Calculated properties

With HSE06+D3, we obtain for N$_{2}$O [Pnma, orthorhombic] (remark: relaxed again to an a axis 7% longer than its try's, with a line 65% as strong at 137 cm⁻¹) a position of the strongest Raman peak (HSE06) of 95 cm⁻¹.
Calculations on MgO$_{3}$Zr [R3c, rhombohedral] with hybrid DFT (HSE06) (remark: with a line 87% as strong at 222 cm⁻¹) yield a position of the strongest Raman peak (HSE06) of 569 cm⁻¹.